Calculated properties

Formula; Symmetry; Case; Functional; Work function [eV]; observed
In5Te; P-1; (101) surface; r2SCAN+rVV10; 4.12; -
alpha-MoSi2; I4/mmm; (101) surface; r2SCAN+rVV10; 5.13; MoSi2 (I4/mmm): work function = 4.73 eV
NbGeH; P-6m2; (11-22) surface; r2SCAN; 4.29; -
Zr3O2(10-10); R-3c, rhombohedral; -; r2SCAN; 3.32; -
ScHf5Si4; P4/m; (310) surface; r2SCAN; 3.81; -
Zr5N6(1 3 1); C2/m, monoclinic; -; PBEsol; 2.86; -
Al3Zr5C(11-20); P6_3/mcm, hexagonal; -; r2SCAN; 4.42; -
NiFe3(0 2 1); Cmmm, orthorhombic; -; r2SCAN; 4.37; -
Ti2ZrHfSb2(1 1 0); I4mm, tetragonal; -; r2SCAN; 3.21; -
Pd5B(1 2 -1); P2_1/c, monoclinic; -; r2SCAN; 4.61; -
Fe6HfGe6(11-20); P6/mmm, hexagonal; -; r2SCAN; 4.13; -
Sn4TcTi(1 0 3); I4/mcm, tetragonal; -; r2SCAN; 4.06; -
OsMg3O6(3-2-12); R-3, rhombohedral; -; r2SCAN; 5.42; -
Al2La3O7(1 0 3); I4/mmm, tetragonal; -; r2SCAN; 2.08; -
ScCu6Si2; P4/mmm; (103) surface; r2SCAN; 4.38; -
PrMo2Si2C; P4/mmm; (001) surface; r2SCAN; 2.75; -